DFT results

crystal, symmetry, method, bulk elastic modulus [GPa]
Y3TaN4, Cmmm, r²SCAN, 209
(As4S5)(S8)3, P1, r²SCAN+rVV10, 8
ordered Ge0.5Si0.5SbAs, P3m1, r²SCAN, 21
Li2H3IO6, P2_1/m, r²SCAN+rVV10, 56
CuBe2GaSe4, I-4, r²SCAN, 75
Pd2Cu, I4/mmm, r²SCAN, 178
K3SbO4, P2/c, r²SCAN+rVV10, 60
Ti10Si3B17, Cmcm, PBEsol, 237
MnCr3O6, P2_1, r²SCAN+U, 222
ScSeBr, Pmmn, r²SCAN+rVV10, 29
ErZnIn, P6_3mc, r²SCAN, 74
La4Ru, I41/amd, r²SCAN, 31
Ra4GeTe2, I-42d, r²SCAN+rVV10, 26
Hf7B10N2, R-3m, r²SCAN, 261
La15ReO16Se4S8, Pmm2, r²SCAN, 80
CoV3O9, C2/c, r²SCAN+U, 41
TlRhS2, R-3m, r²SCAN+rVV10, 78
Cd2SF2, P4_2/nmc, r²SCAN+rVV10, 80
Cu3Al4O8, P2_1/c, r²SCAN+U, 176
NbXeF7, P-1, r²SCAN+rVV10, 13
Sr3IrO6, P2_1/c, r²SCAN+rVV10, 119
Mg3Se2S, Cc, r²SCAN+rVV10, 54
Hf2C, R-3m, r²SCAN, 141
Li4Pt21Cu14, C2/m, r²SCAN, 201